Computed values

[transition-state theory on r2SCAN+rVV10] fluorinated α-Al2O3(0001) with 10.2×10¹⁴ F/cm², ligand transfer F* + Zn(CH3)2 → CH3* + ZnF(CH3), which hands CH3 to a top Al atom (originally bonded to 2 O and 2 F), 1.37 nm² supercell (remark: this method missed its lab check on barriers; the products lie above the transition state; the starting site has a lower form): log10(k/s⁻¹) from the adsorbed state at 150 °C = 10.7, log10(k/s⁻¹) from the adsorbed state at 250 °C = 10.9, log10(k/s⁻¹) from the adsorbed state at 350 °C = 11.1
[transition-state theory on HSE06-D3(BJ)//r2SCAN+rVV10] (0001)-oriented beta-Si3N4 with surface concentrations of 6.0 NH2/nm2 and 6.0 NH/nm2, reaction N-ZrCl2(NH2)* + NH3 → N-ZrCl(NH2)2* + HCl (co-reactant's ligand exchange; following N-H* + ZrCl4 → N-ZrCl3* + HCl and then N-ZrCl3* + NH3 → N-ZrCl2(NH2)* + HCl; the grafted Zr is bonded to one N and three NH2 of the surface), cell area 1.50 nm² (remark: r2SCAN+rVV10 missed its lab check on barriers; the products lie above the transition state): log10(k/s⁻¹) from the adsorbed state at 300 °C = 3.0, log10(k/s⁻¹) from the adsorbed state at 400 °C = 4.1
[transition-state theory on HSE06-D3(BJ)//r2SCAN+rVV10] α-cristobalite SiO2(101) with 4.9 single silanols per nm², reaction O-SiH2(NEt2)* + N2H4 → O-SiH2(NHNH2)* + HNEt2 (co-reactant's ligand exchange; following O-H* + SiH2(NEt2)2 → O-SiH2(NEt2)* + HNEt2; the grafted Si is bonded to one O of the surface), 1.63 nm² cell (remark: r2SCAN+rVV10 missed its lab check on barriers; a higher saddle may lie on the way; the products lie above the transition state): log10(k/s⁻¹) from the adsorbed state at 300 °C = 4.4, log10(k/s⁻¹) from the adsorbed state at 400 °C = 5.4
[transition-state theory on HSE06-D3(BJ)//r2SCAN+rVV10] (2×1)-reconstructed Si0.5Ge0.5(100) surface with each dimer atom terminated by one hydrogen atom, etch step (*GeH)(*Si)2SiH + HF(g) → (*Si)2SiHF + *GeH2 (HF breaking the Si-Ge dimer bond), reacting Si initially bonded to H (1.49 Å), Si (2.35 Å), Si (2.36 Å) and Ge (2.46 Å), breaking the 2.46 Å bond, cell area 1.22 nm² (remark: r2SCAN+rVV10 missed its lab check on barriers; one random arrangement of the alloy): log10(k/s⁻¹) for barrier crossing from the adsorbed state at 25 °C = -12.6, log10(k/s⁻¹) for barrier crossing from the adsorbed state at 250 °C = -1.9
[transition-state theory on rev-vdW-DF2//r2SCAN+rVV10] Ge(001)-(2×1) with no spectator adsorbates around the reaction site, reaction PCl2* → PCl* + Cl* (decomposition of an adsorbed fragment; the group's Cl moves to a surface Ge atom that is two bonds from its site, and its P atom bonds to a surface Ge atom that is bonded to its site) at neighbouring atoms of two dimers in one row (Ge-PCl2 and Ge-Cl), 2.56 nm² supercell (remark: r2SCAN+rVV10 missed its lab check on barriers; a spin crossing wasn't calculated): log k (base 10, s⁻¹), 300 °C = 7.8, log k (base 10, s⁻¹), 400 °C = 8.5, log k (base 10, s⁻¹), 500 °C = 9.1
[transition-state theory on RPBE//r2SCAN+rVV10] pristine GaN(10-10) surface with +1.5% strain applied in the surface plane, reaction NH3(g) → NH2* + H* (dissociative adsorption; NH2 goes to the Ga atom and H to the N atom) at two bonded surface atoms (bare Ga and bare N), 1.35 nm² supercell (remark: r2SCAN+rVV10 missed its lab check on barriers): log10(k/s⁻¹) from the adsorbed state at 700 °C = 9.8, log10(k/s⁻¹) from the adsorbed state at 900 °C = 10.4, log10(k/s⁻¹) from the adsorbed state at 1100 °C = 10.8
[transition-state theory on HSE06-D3(BJ)//r2SCAN+rVV10] otherwise H-covered Ge(001)-2×1, reaction I* + H* → HI(g) (recombinative desorption) at the two atoms of one dimer (Ge-I and Sn-H), 2.56 nm² cell (remark: r2SCAN+rVV10 missed its lab check on barriers; the products lie above the transition state): log k (base 10, s⁻¹), 300 °C = -0.6, log k (base 10, s⁻¹), 400 °C = 1.5, log k (base 10, s⁻¹), 500 °C = 3.1
[transition-state theory on HSE06-D3(BJ)//r2SCAN+rVV10] Si(100)-(2×1), with one H on each dimer atom, etch step (*Si)2(*SiH)SiF + HF(g) + H2O(g) → (*Si)(*SiH)SiF2 + *SiH + H2O(g) (HF breaking the Si-Si back bond, with H2O as the proton's relay; doped with As; As in place of a subsurface Si, two bonds from the site), 1.18 nm² cell (remark: r2SCAN+rVV10 missed its lab check on barriers; a lower path may exist; a state is metallic, and so sensitive to the k-mesh; for very heavy doping, and the dopant's effect is uncertain by about 0.1 eV; its electronic state is in doubt): log10(k/s⁻¹) for barrier crossing from the adsorbed state at 25 °C = -11.8, log10(k/s⁻¹) for barrier crossing from the adsorbed state at 250 °C = -1.5, log10(k/s⁻¹) for barrier crossing from the adsorbed state at 600 °C = 4.0
[transition-state theory on rev-vdW-DF2//r2SCAN+rVV10] otherwise bare InAs(110), reaction PH2* → PH* + H* (decomposition of an adsorbed fragment; the group's H moves to a surface As atom that is three or more bonds from its site) at two bonded surface atoms (In-PH2 and As-H), 1.57 nm² supercell (remark: r2SCAN+rVV10 missed its lab check on barriers; the surface rearranged as it relaxed): log k (base 10, s⁻¹), 400 °C = 1.8, log k (base 10, s⁻¹), 550 °C = 3.5, log k (base 10, s⁻¹), 700 °C = 4.7